Simulation summary

| Formula | Symmetry | System | Functional | Remark | Result |
|---|---|---|---|---|---|
| Sr2BiSbO6 | R-3 | - | r²SCAN | without LO-TO splitting | top optical phonon 684 cm⁻¹ |
| Rb₄HClBr₂ | P2/m | - | MACE-MPA-0 (machine-learned potential) | without LO-TO splitting | top optical phonon 492 cm⁻¹ |
| TiNbCSi | Pmm2 | - | vdW-DF2 | - | energy of formation -0.22 eV per atom |
| Sn₂SSe | C2/m | - | r²SCAN | doubtful: the cells may differ in a second way, such as a distortion that only some of them made, so their differences needn't come from the stated change | highest zone-centre vibration of the computed cell 191.8 cm⁻¹ |
| Cs₂AuCl | Cmcm | +2.4% biaxial strain in the (001) plane | BEEF-vdW | doubtful: it relaxed to a cell whose proportions differ from the given one's by over 8% | volume 48.6 Å³ per atom |
| InGaSe2I2 | Cm | -1.5% biaxial strain in the (010) plane | HSE06+D3(BJ) | without LO-TO splitting | top optical phonon 268 cm⁻¹ |
| RhPd₃ | I4/mmm | - | r²SCAN+rVV10 | doubtful | volume 14.5 Å³ per atom |
| Sc₃NiAl₄ | Im3̄m | - | WC | doubtful: it includes the strain energy of another functional's geometry | energy of mixing from ScAl and NiAl in the Pm-3m structure 177.4 meV/atom |